Crystal & Space group & System & Method & Remark & Result \\
\hline
NbSSe & P-6m2 & - & MS2 & doubtful & DOS near EF (about ±0.4 eV) 0.680 states/eV per atom \\
Si2CGe & P3m1 & neutral silicon-on-carbon antisite defect, 36-atom cell & r²SCAN+rVV10 & - & DOS near EF (about ±0.4 eV) 0.180 states/eV per atom \\
TiV2MoO8 & P-1 & - & r²SCAN+rVV10 & - & DOS near EF (about ±0.4 eV) 0.384 states/eV per atom; spin polarisation near the Fermi level 88.56 %; highest spin moment of any atom 1.151 Bohr magnetons \\
fluorite-type Al2Cu & - & - & TPSS & - & DOS near EF (about ±0.4 eV) 0.279 states/eV per atom \\
antimony & C2/m & under +0.75% of biaxial strain in the (11-20) plane & DFT (PBE) & doubtful & DOS near EF (about ±0.4 eV) 0.178 states/eV per atom \\
L10 NiPd & P4/mmm & - & DFT-LDA & - & DOS near EF (about ±0.4 eV) 1.532 states/eV per atom; spin polarisation near the Fermi level -55.14 %; highest spin moment of any atom 0.784 Bohr magnetons \\
Sr5Si3 & I4/mcm & neutral Si vacancy (9-fold site), 32-atom cell & LAK & - & DOS near EF (about ±0.4 eV) 0.344 states/eV per atom \\
ruthenium dioxide & P42/mnm & oxygen-site chlorine, 25% Cl & DFT (PBE) & doubtful: the average over energy may be far from the value at the Fermi level itself, and can even change the other way & DOS near EF (about ±0.4 eV) 0.581 states/eV per atom \\